Simulation summary

HSE06 predicts that indium gallium aluminum nitride (In<sub>2</sub>GaAlN<sub>4</sub>) (space group Imm2) (+1% (001) biaxial strain) has a volume per atom of 13.3 Å^3/atom.